Relaxed structures from a DFT study of interstitial O near the interface of amorphous HfO2 on amorphous InGa3Zn2O8

They can include metastable forms and reference structures, such as a clean host or a free molecule. Learned potentials proposed many of the starting structures, and made any amorphous part.

A periodic cell (Ga30Hf40In10O161Zn20), relaxed in r2SCAN:
261
Lattice="11 0 0 0 11 0 0 0 25.96" pbc="T T T"
Ga 0.868 4.844 0.135
O 0.693 1.323 0.351
Ga 1.797 9.353 0.517
O 4.507 5.738 0.706
O 4.276 10.994 0.658
O 10.29 5.861 0.886
O 0.44 8.12 0.853
O 3.428 8.451 0.883
Zn 4.778 1.879 1.026
In 9.819 2.32 1
O 7.697 9.944 1.284
O 1.829 5.499 1.619
Zn 7.315 0.83 1.692
O 7.144 5.884 1.657
Zn 7.024 7.987 1.747
In 9.806 9.743 1.772
O 1.082 10.362 1.915
Ga 1.429 1.27 2.136
Zn 5.728 4.576 2.073
Ga 4.492 9.783 2.086
O 3.171 2.03 2.223
O 6.256 2.614 2.151
O 8.824 3.831 2.176
Ga 0.515 6.736 2.251
O 8.963 7.751 2.324
O 9.353 0.801 2.401
O 0.567 2.984 2.391
In 3.469 6.758 2.419
Ga 8.87 5.743 2.479
Zn 2.597 3.856 2.691
O 5.224 8.083 2.838
O 5.756 0.075 2.985
O 1.712 7.823 3.13
O 4.25 4.918 3.349
O 10.549 5.743 3.501
O 3.36 10.121 3.505
O 9.087 3.369 3.561
Ga 1.502 9.635 3.717
Zn 3.95 0.977 3.798
Zn 7.27 2.627 3.811
Ga 0.109 4.002 3.923
O 10.267 9.593 3.916
O 1.171 0.658 4.033
O 8.108 6.061 4.248
In 10.052 0.763 4.432
O 1.885 4.404 4.49
In 9.002 7.959 4.491
Ga 6.685 10.625 4.485
Ga 5.39 7.857 4.708
O 7.05 8.874 4.726
O 7.977 0.954 4.939
O 3.501 6.936 4.862
Ga 3.471 5.078 5.138
O 6.39 3.601 5.157
O 3.52 1.968 5.342
O 10.789 2.729 5.251
Ga 7.174 5.181 5.522
O 1.584 9.268 5.575
O 5.877 6.442 5.75
O 5.81 0.272 5.969
In 1.704 1.235 6.036
Ga 2.752 8.024 6.137
Zn 4.911 2.88 6.273
O 10.694 0.195 6.448
O 9.732 7.844 6.434
O 4.551 8.71 6.361
Zn 10.997 9.262 6.689
Ga 7.425 1.094 6.803
Ga 10.447 3.341 6.934
O 3.943 4.546 6.866
Ga 4.685 10.408 7.117
O 7.965 5.172 7.227
O 10.582 5.083 7.339
O 2.97 0.027 7.395
Zn 5.65 7.285 7.422
O 8.982 2.311 7.507
O 6.253 2.312 7.585
Ga 9.092 6.614 7.628
O 0.716 2.195 7.715
O 2.026 7.441 7.724
O 8.32 10.784 7.824
Ga 10.009 0.695 8.164
O 7.41 7.654 8.236
Zn 0.927 5.905 8.319
O 5.76 10.415 8.599
In 7.644 3.618 8.655
O 0.392 9.864 8.659
Ga 4.176 4.699 8.792
O 4.544 6.685 8.887
Ga 7.452 9.443 8.854
Ga 2.196 10.358 8.926
Zn 1.842 2.617 9.113
Zn 5.474 1.512 9.197
O 3.78 2.878 9.16
O 10.201 6.912 9.192
Ga 2.855 7.41 9.458
O 5.992 4.648 9.565
O 2.386 5.476 9.624
O 3.469 9.19 9.578
O 9.921 1.034 10.026
Ga 10.72 8.727 10.012
O 2.029 0.74 10.086
O 7.182 2.067 10.082
O 8.95 9.338 10.133
In 6.332 6.66 10.179
O 8.859 4.179 10.41
O 6.432 8.852 10.476
O 1.33 7.856 10.589
Ga 9.559 5.883 10.668
Ga 4.866 9.891 10.683
O 4.9 0.713 10.828
O 1.143 3.153 10.813
Ga 8.32 0.937 10.988
Zn 0.482 0.479 11.146
O 8.153 6.87 11.183
In 3.38 1.997 11.273
Ga 1.858 4.813 11.445
Zn 7.244 3.483 11.543
O 3.567 4.035 11.695
O 10.974 5.341 11.685
Ga 7.96 8.817 11.686
O 5.087 6.706 11.857
O 0.089 9.627 11.852
In 10.274 3.155 12.006
O 7.7 10.694 12.197
O 4.503 9.368 12.39
O 8.367 2.109 12.483
Ga 4.76 5.085 12.518
Ga 1.139 8.066 12.487
O 10.997 1.311 12.838
O 2.112 6.347 12.808
O 2.864 0.971 12.992
O 6.261 4.145 12.967
Zn 5.697 8.072 13.189
O 1.307 3.764 13.349
O 10.59 7.436 13.4
O 7.596 8.259 13.378
Zn 10.376 10.418 13.463
Zn 3.471 10.224 13.654
O 9.715 4.204 13.802
Hf 0.241 5.545 13.866
Hf 7.417 0.815 14.066
Hf 1.568 1.978 14.102
O 2.109 8.635 14.055
O 4.306 5.26 14.36
Zn 8.927 7.477 14.53
O 5.731 2.036 14.682
Hf 3.18 6.939 14.698
O 8.918 10.681 14.72
Hf 5.738 4.026 15.033
O 4.918 7.96 14.962
O 0.524 10.788 15.05
O 6.122 10.626 15.249
O 8.473 2.145 15.318
O 1.659 5.696 15.354
O 3.044 2.472 15.503
O 3.303 10.584 15.547
O 7.327 5.072 15.582
O 10.067 5.966 15.606
O 0.419 2.186 15.766
Hf 9.132 4.097 15.796
Hf 9.942 0.853 16.09
Hf 4.604 1.004 16.096
O 7.948 7.888 16.149
Hf 1.564 9.468 16.151
Hf 6.166 8.876 16.412
O 2.706 7.683 16.593
O 10.992 8.117 16.696
O 5.406 3.946 17.014
O 10.961 4.128 17.039
Hf 0.688 6.218 17.072
Hf 1.835 2.996 17.153
O 5.479 7.192 17.537
O 10.117 10.389 17.485
O 5.952 1.213 17.591
O 8.439 4.278 17.709
Hf 9.135 8.499 17.729
Hf 6.851 5.638 17.786
O 9.522 1.842 17.863
O 3.498 1.874 17.886
O 4.944 9.718 17.914
O 7.495 9.709 17.881
O 2.132 10.098 17.899
O 2.19 4.835 17.999
Hf 3.69 8.083 18.422
O 1.043 1.787 18.567
O 8.24 6.853 18.671
Hf 5.283 2.846 18.784
Hf 10.056 3.656 18.883
O 10.752 5.77 18.893
O 1.658 7.515 18.97
Hf 10.076 0.428 19.233
Hf 6.412 10.942 19.197
Hf 2.683 0.499 19.309
O 6.076 4.776 19.401
O 10.139 8.442 19.529
O 3.842 6.461 19.661
O 6.924 2.1 19.775
Hf 1.788 5.625 19.907
O 4.641 0.933 19.977
O 3.262 9.428 20.076
O 8.366 10.812 20.099
O 0.771 10.802 20.184
O 0.735 3.903 20.301
O 8.863 4.535 20.259
O 9.85 2.093 20.438
O 4.192 3.441 20.415
Hf 9.468 6.507 20.433
Hf 0.971 8.778 20.493
O 6.141 9.741 20.897
O 2.381 1.599 21.119
Hf 4.753 5.32 21.159
Hf 7.625 3.25 21.263
O 0.414 6.79 21.253
O 8.055 7.684 21.3
Hf 0.569 2.276 21.487
O 2.669 5.58 21.728
Hf 4.377 9.044 21.845
Hf 8.099 9.63 21.78
O 10.272 9.449 21.914
Hf 4.227 2.006 21.979
O 6.651 4.899 21.961
O 5.295 7.176 21.996
O 2.291 8.434 22.119
O 6.241 2.135 22.49
O 9.142 5.727 22.481
O 4.247 10.96 22.506
O 8.72 2.783 22.905
O 4.262 3.965 22.888
Hf 7.232 6.683 22.93
Hf 1.643 6.759 23.049
O 0.505 3.46 23.083
O 0.435 0.927 23.198
O 7.153 8.729 23.442
O 8.67 10.757 23.453
Hf 10.667 10.147 23.709
Hf 9.685 4.34 23.813
O 3.198 1.711 23.995
O 0.368 8.211 23.96
O 4.258 8.916 23.99
Hf 7.102 2.207 24.389
O 5.788 5.96 24.44
O 3.098 6.343 24.386
O 0.306 5.78 24.46
Hf 3.939 10.853 24.543
Hf 1.305 2.164 24.62
O 6.074 0.316 24.68
O 8.432 6.685 24.732
Hf 4.155 4.471 24.774
O 1.929 10.3 24.923
O 8.034 3.958 24.99
Hf 7.494 9.945 25.109
Hf 4.617 7.449 25.332
Hf 10.193 7.352 25.35
O 5.434 2.998 25.424
O 2.337 3.814 25.439
O 10.692 3.478 25.477
O 9.597 9.423 25.46
O 8.224 1.278 25.846
Zn 7.214 5.498 25.767
O 6.251 8.412 25.929

A periodic cell (Ga30Hf40In10O161Zn20), relaxed in r2SCAN:
261
Lattice="11 0 0 0 11 0 0 0 25.96" pbc="T T T"
O 6.217 8.474 0.025
Ga 0.862 4.82 0.167
O 0.718 1.31 0.342
Ga 1.786 9.381 0.543
O 4.252 10.995 0.655
O 4.503 5.74 0.761
In 9.838 2.237 0.926
O 10.324 5.86 0.918
O 0.41 8.166 0.878
O 3.409 8.453 0.905
Zn 4.748 1.878 0.96
O 7.744 9.933 1.318
O 8.434 3.666 1.415
Zn 7.311 0.85 1.693
O 1.827 5.495 1.671
O 7.142 5.945 1.768
Zn 7.048 8.011 1.771
In 9.816 9.757 1.819
O 1.06 10.4 1.956
Ga 1.416 1.31 2.147
Zn 5.706 4.585 2.076
Ga 4.477 9.775 2.077
O 3.142 2.062 2.181
O 6.073 2.598 2.245
Ga 0.49 6.766 2.251
O 9.322 0.848 2.444
O 0.486 3.001 2.356
O 9.002 7.764 2.434
In 3.452 6.777 2.457
Zn 2.663 3.876 2.683
Ga 8.821 5.763 2.675
O 8.685 3.837 2.875
O 5.199 8.095 2.876
O 5.784 0.044 2.951
O 1.686 7.86 3.145
O 4.246 4.934 3.4
O 10.576 5.773 3.54
O 3.35 10.194 3.485
Zn 4.073 1.051 3.689
Zn 7.31 2.727 3.748
Ga 1.518 9.675 3.733
Ga 0.173 4.059 3.869
O 10.283 9.681 3.99
O 1.162 0.78 4.075
O 8.19 6.132 4.449
In 10.065 0.83 4.479
O 1.902 4.261 4.533
Ga 6.703 10.653 4.468
In 9.021 8.055 4.577
Ga 5.397 7.879 4.727
O 7.048 8.9 4.745
O 7.974 1.009 4.915
O 3.429 6.917 4.886
O 10.235 2.979 5.029
O 6.525 3.592 5.216
Ga 3.457 5.067 5.17
O 3.673 1.974 5.274
Ga 7.174 5.215 5.617
O 1.608 9.337 5.593
O 5.822 6.433 5.748
O 5.84 0.265 5.972
In 1.885 1.263 6.019
Ga 2.73 8.036 6.145
Zn 4.984 2.916 6.259
O 4.541 8.71 6.355
O 9.738 7.949 6.514
O 10.788 0.351 6.551
Zn 0.023 9.355 6.71
Ga 7.418 1.129 6.769
Ga 10.422 3.422 6.799
O 3.99 4.543 6.874
Ga 4.718 10.4 7.116
O 1.03 2.669 7.319
O 7.919 5.211 7.328
O 10.524 5.171 7.282
O 3.012 0.037 7.402
Zn 5.629 7.272 7.435
O 6.278 2.32 7.607
O 9.057 2.339 7.558
Ga 9.112 6.633 7.638
O 2.014 7.446 7.727
O 8.291 10.776 7.769
Ga 9.901 0.662 8.197
O 7.388 7.668 8.225
Zn 0.919 5.884 8.284
O 5.764 10.413 8.612
In 7.663 3.611 8.695
O 0.391 9.833 8.672
Ga 4.17 4.677 8.807
O 4.53 6.672 8.902
Ga 7.433 9.436 8.852
Ga 2.191 10.35 8.91
Zn 1.754 2.666 9.022
Zn 5.451 1.527 9.203
O 3.752 2.866 9.153
O 10.198 6.907 9.225
Ga 2.838 7.402 9.461
O 5.98 4.627 9.6
O 2.36 5.468 9.604
O 3.454 9.189 9.58
O 1.937 0.788 9.979
O 9.901 1.02 10.03
Ga 10.71 8.699 10.017
O 7.168 2.047 10.098
O 8.934 9.347 10.122
In 6.315 6.646 10.191
O 8.856 4.163 10.451
O 6.415 8.838 10.483
O 1.334 7.843 10.606
Ga 9.55 5.873 10.688
Ga 4.856 9.888 10.688
O 4.829 0.709 10.804
O 1.125 3.153 10.763
Ga 8.304 0.926 11.014
Zn 0.475 0.447 11.139
In 3.298 2.004 11.214
O 8.142 6.867 11.179
Ga 1.841 4.812 11.425
Zn 7.223 3.466 11.561
O 3.543 4.033 11.686
O 10.97 5.33 11.695
Ga 7.946 8.808 11.684
O 5.075 6.69 11.874
O 0.072 9.604 11.851
In 10.267 3.146 12.02
O 7.68 10.678 12.208
O 4.507 9.365 12.397
O 8.35 2.096 12.503
Ga 4.736 5.065 12.529
Ga 1.133 8.042 12.497
O 10.97 1.289 12.816
O 2.107 6.324 12.819
O 2.801 0.933 12.926
O 6.244 4.135 12.979
Zn 5.692 8.061 13.196
O 1.282 3.722 13.33
O 10.587 7.41 13.411
O 7.595 8.244 13.38
Zn 10.368 10.405 13.464
Zn 3.451 10.221 13.64
O 9.704 4.194 13.811
Hf 0.245 5.52 13.878
Hf 7.408 0.798 14.082
Hf 1.552 1.937 14.099
O 2.103 8.617 14.059
O 4.3 5.235 14.377
Zn 8.923 7.451 14.532
O 5.722 2.019 14.695
Hf 3.18 6.919 14.706
O 8.919 10.665 14.724
Hf 5.747 4.012 15.043
O 4.92 7.936 14.97
O 0.542 10.8 15.039
O 8.459 2.127 15.328
O 6.122 10.604 15.257
O 1.665 5.663 15.363
O 3.022 2.427 15.493
O 3.301 10.564 15.535
O 7.34 5.049 15.597
O 10.078 5.939 15.621
O 0.381 2.206 15.746
Hf 9.146 4.07 15.814
Hf 9.94 0.842 16.092
Hf 4.604 0.976 16.104
Hf 1.558 9.453 16.149
O 7.953 7.863 16.153
Hf 6.17 8.851 16.418
O 2.703 7.665 16.595
O 10.998 8.096 16.696
O 5.409 3.937 17.026
Hf 1.833 2.98 17.147
O 10.973 4.114 17.062
Hf 0.701 6.2 17.087
O 5.486 7.173 17.546
O 10.133 10.366 17.474
O 5.958 1.192 17.593
O 8.448 4.262 17.727
Hf 9.141 8.476 17.732
Hf 6.861 5.618 17.799
O 9.524 1.822 17.861
O 3.507 1.86 17.881
O 4.945 9.702 17.911
O 7.503 9.689 17.881
O 2.144 10.071 17.894
O 2.205 4.815 18.008
Hf 3.693 8.066 18.427
O 1.056 1.751 18.542
O 8.247 6.836 18.683
Hf 5.287 2.825 18.787
Hf 10.067 3.639 18.897
O 10.762 5.755 18.908
O 1.666 7.492 18.977
Hf 10.077 0.397 19.228
Hf 6.421 10.923 19.202
Hf 2.694 0.474 19.302
O 6.103 4.747 19.421
O 10.145 8.427 19.533
O 3.859 6.452 19.679
O 6.935 2.078 19.766
Hf 1.797 5.601 19.921
O 4.65 0.914 19.974
O 3.266 9.408 20.078
O 8.372 10.784 20.103
O 0.777 10.785 20.184
O 0.755 3.868 20.294
O 8.891 4.525 20.291
O 9.871 2.066 20.412
O 4.208 3.424 20.427
Hf 9.473 6.503 20.455
Hf 0.979 8.758 20.504
O 6.143 9.716 20.902
O 2.395 1.573 21.107
Hf 7.619 3.244 21.249
Hf 4.769 5.309 21.177
O 0.426 6.769 21.263
O 8.047 7.654 21.326
Hf 0.58 2.23 21.476
O 2.68 5.561 21.74
Hf 8.098 9.6 21.789
Hf 4.382 9.012 21.854
O 10.281 9.421 21.919
Hf 4.23 1.984 21.98
O 6.665 4.887 21.985
O 5.302 7.148 22.041
O 2.3 8.413 22.125
O 6.248 2.109 22.472
O 9.163 5.748 22.527
O 4.237 10.931 22.498
O 8.766 2.739 22.838
O 4.279 3.952 22.901
Hf 7.246 6.655 22.998
O 0.562 3.442 23.052
Hf 1.658 6.739 23.069
O 0.444 0.913 23.204
O 8.673 10.745 23.44
O 7.17 8.709 23.472
Hf 10.673 10.127 23.714
Hf 9.727 4.289 23.764
O 3.22 1.697 23.987
O 0.383 8.194 23.97
O 4.263 8.886 24.001
Hf 7.106 2.169 24.352
O 3.123 6.33 24.402
O 0.32 5.762 24.471
O 5.827 5.942 24.527
Hf 3.944 10.821 24.535
Hf 1.336 2.163 24.606
O 6.05 0.29 24.658
O 8.014 3.951 24.843
Hf 4.184 4.47 24.781
O 8.418 6.699 24.817
O 1.923 10.29 24.931
Hf 7.512 9.956 25.128
O 5.463 2.982 25.413
O 10.718 3.455 25.43
Hf 10.205 7.333 25.36
Hf 4.643 7.432 25.366
O 2.359 3.81 25.464
O 9.606 9.417 25.454
O 8.197 1.172 25.796
Zn 7.359 5.394 25.9

A periodic cell (Ga30Hf40In10O161Zn20), relaxed in r2SCAN:
261
Lattice="11 0 0 0 11 0 0 0 25.96" pbc="T T T"
O 6.19 8.524 0.032
Ga 0.865 4.859 0.24
O 0.582 1.29 0.385
O 4.215 5.846 0.543
Ga 1.804 9.322 0.494
O 4.257 0.053 0.636
O 0.772 7.834 0.615
Zn 4.766 1.941 0.93
O 3.477 8.527 0.873
In 9.665 2.433 1.044
O 10.285 5.77 0.983
O 7.802 9.877 1.423
O 6.493 5.555 1.651
Zn 7.251 0.782 1.765
O 1.784 5.442 1.792
O 7.671 6.454 1.777
Zn 6.893 8.22 1.864
In 9.86 9.9 1.895
O 1.019 10.308 1.931
Ga 4.413 9.776 2.041
Ga 1.394 1.28 2.116
O 3.138 2.038 2.14
O 6.137 2.335 2.345
Ga 0.46 6.877 2.301
O 0.514 2.969 2.403
In 3.458 6.706 2.356
O 9.712 7.837 2.434
O 8.726 3.718 2.462
O 9.297 0.929 2.551
Ga 9.105 5.518 2.605
Zn 2.621 3.824 2.663
Zn 5.895 4.162 2.911
O 5.127 8.035 2.887
O 5.798 10.86 2.962
O 1.77 7.881 3.128
O 4.173 4.862 3.425
O 3.336 10.25 3.451
Zn 4.21 1.067 3.583
O 10.721 5.692 3.627
Zn 7.905 2.618 3.797
Ga 1.565 9.665 3.754
Ga 0.255 3.983 3.936
O 1.216 0.784 4.07
O 10.328 9.737 4.135
O 8.301 6.051 4.301
In 9.167 7.958 4.498
Ga 6.782 10.562 4.456
In 10.157 0.793 4.595
O 7.148 8.787 4.571
O 1.94 4.001 4.68
Ga 5.422 7.833 4.704
O 6.602 3.671 4.843
O 3.414 6.818 4.938
O 8.037 0.936 4.974
O 10.13 2.983 5.035
O 3.873 1.928 5.219
Ga 3.415 4.992 5.2
Ga 7.298 5.218 5.53
O 1.658 9.297 5.607
O 5.926 6.403 5.695
O 5.933 0.112 5.981
In 2.042 1.36 5.958
Zn 5.167 2.948 6.125
Ga 2.747 7.975 6.156
O 4.584 8.642 6.336
O 9.775 7.9 6.48
O 10.895 0.372 6.609
Zn 0.033 9.356 6.662
Ga 7.446 0.983 6.813
Ga 10.466 3.388 6.821
O 4.128 4.495 6.849
Ga 4.744 10.329 7.115
O 1.133 2.719 7.265
O 10.553 5.14 7.307
O 7.967 5.155 7.252
O 3.064 0.043 7.371
Zn 5.676 7.18 7.404
O 6.377 2.315 7.504
O 9.151 2.301 7.617
Ga 9.149 6.603 7.624
O 2.029 7.421 7.747
O 8.383 10.699 7.791
Ga 9.978 0.612 8.245
O 7.424 7.614 8.219
Zn 0.935 5.867 8.321
O 5.828 10.419 8.588
In 7.733 3.578 8.675
O 0.397 9.822 8.667
Ga 4.22 4.643 8.786
O 4.562 6.635 8.881
Ga 7.468 9.383 8.863
Ga 2.208 10.342 8.862
Zn 1.776 2.643 9.007
Zn 5.462 1.541 9.15
O 3.792 2.84 9.138
O 10.217 6.891 9.226
Ga 2.873 7.385 9.461
O 3.491 9.182 9.525
O 6.035 4.596 9.568
O 2.394 5.449 9.609
O 1.951 0.771 9.948
Ga 10.739 8.688 10.024
O 9.92 0.99 10.072
O 7.181 2.018 10.056
O 8.955 9.307 10.139
In 6.332 6.617 10.193
O 8.871 4.149 10.447
O 6.428 8.816 10.47
O 1.369 7.845 10.603
O 1.144 3.13 10.745
Ga 9.562 5.862 10.689
Ga 4.874 9.882 10.671
O 4.847 0.701 10.763
Ga 8.302 0.911 11.017
Zn 0.52 0.44 11.16
In 3.318 1.984 11.204
O 8.148 6.842 11.187
Ga 1.855 4.787 11.423
Zn 7.206 3.455 11.533
O 3.557 4.011 11.68
O 10.989 5.312 11.679
Ga 7.955 8.789 11.694
O 5.07 6.684 11.855
O 0.096 9.603 11.857
In 10.267 3.13 12.011
O 7.683 10.662 12.212
O 4.515 9.364 12.379
O 8.328 2.094 12.492
Ga 4.729 5.066 12.529
Ga 1.147 8.039 12.496
O 10.967 1.288 12.819
O 2.117 6.317 12.819
O 2.787 0.919 12.908
O 6.235 4.126 12.962
Zn 5.688 8.053 13.194
O 1.289 3.714 13.318
O 10.587 7.402 13.381
O 7.593 8.225 13.381
Zn 10.368 10.404 13.468
Zn 3.465 10.216 13.636
O 9.707 4.192 13.795
Hf 0.247 5.519 13.861
Hf 7.404 0.801 14.09
Hf 1.554 1.931 14.102
O 2.109 8.623 14.054
O 4.296 5.246 14.372
Zn 8.916 7.441 14.544
O 5.717 2.024 14.698
Hf 3.174 6.928 14.713
O 8.921 10.679 14.734
Hf 5.739 4.019 15.039
O 4.91 7.954 14.965
O 0.533 10.812 15.046
O 8.452 2.138 15.333
O 6.119 10.617 15.273
O 1.649 5.674 15.361
O 3.019 2.441 15.486
O 3.305 10.581 15.525
O 7.323 5.073 15.568
O 10.056 5.965 15.593
O 0.379 2.211 15.746
Hf 9.123 4.094 15.796
Hf 9.931 0.859 16.111
Hf 4.593 1.001 16.117
O 7.934 7.901 16.155
Hf 1.559 9.473 16.152
Hf 6.152 8.869 16.437
O 2.688 7.684 16.595
O 10.977 8.128 16.686
O 5.401 3.937 17.017
O 10.939 4.135 17.043
Hf 1.813 3.011 17.14
Hf 0.667 6.226 17.072
O 5.453 7.182 17.538
O 10.104 10.397 17.505
O 5.933 1.204 17.621
O 8.419 4.277 17.699
Hf 9.118 8.51 17.74
Hf 6.83 5.632 17.802
O 9.492 1.838 17.888
O 3.48 1.896 17.884
O 4.93 9.707 17.945
O 7.474 9.709 17.913
O 2.133 10.133 17.879
O 2.17 4.845 18
Hf 3.666 8.084 18.436
O 1.024 1.817 18.548
O 8.211 6.859 18.674
Hf 5.263 2.851 18.806
Hf 10.033 3.653 18.89
O 10.719 5.78 18.88
O 1.63 7.528 18.962
Hf 6.378 10.942 19.239
Hf 10.031 0.423 19.269
Hf 2.642 0.53 19.317
O 6.049 4.785 19.413
O 10.107 8.457 19.538
O 3.818 6.483 19.688
O 6.894 2.101 19.808
Hf 1.751 5.636 19.904
O 4.599 0.941 19.987
O 3.213 9.43 20.085
O 8.329 10.81 20.141
O 8.817 4.53 20.24
O 0.752 10.805 20.159
O 0.686 3.922 20.311
O 4.173 3.457 20.431
Hf 9.435 6.504 20.431
O 9.824 2.094 20.475
Hf 0.947 8.788 20.5
O 6.121 9.759 20.977
O 2.326 1.643 21.129
Hf 4.709 5.342 21.202
O 0.379 6.801 21.228
Hf 7.602 3.264 21.294
O 8.039 7.693 21.323
Hf 0.522 2.327 21.545
O 2.611 5.577 21.717
Hf 8.094 9.629 21.832
Hf 4.323 9.054 21.858
O 10.243 9.521 21.915
Hf 4.175 2.039 22.002
O 6.62 4.902 21.987
O 5.288 7.197 22.036
O 2.222 8.447 22.147
O 9.139 5.698 22.444
O 6.198 2.142 22.511
O 4.172 10.987 22.499
O 4.215 3.997 22.9
O 8.648 2.848 22.98
Hf 7.264 6.649 22.959
O 0.441 3.496 23.143
Hf 1.561 6.748 23.051
O 0.4 0.945 23.231
O 8.663 10.772 23.525
O 7.309 8.652 23.576
Hf 10.657 10.141 23.748
Hf 9.62 4.415 23.945
O 0.189 8.155 23.903
O 3.144 1.737 24.027
O 4.231 8.955 23.968
O 3.115 6.393 24.244
Hf 7.088 2.141 24.394
O 0.303 5.772 24.539
O 5.821 5.975 24.478
Hf 3.897 10.875 24.539
O 6.056 0.28 24.651
Hf 1.233 2.177 24.672
Hf 4.082 4.516 24.805
O 8.508 6.325 24.754
O 1.87 10.29 24.91
O 8.107 3.746 25.236
Hf 7.516 9.969 25.193
Hf 4.62 7.467 25.288
O 5.44 3.038 25.39
Hf 10.165 7.333 25.433
O 10.693 3.477 25.541
O 2.304 3.821 25.495
O 9.634 9.391 25.563
Zn 7.09 5.245 25.808
O 8.144 1.133 25.925
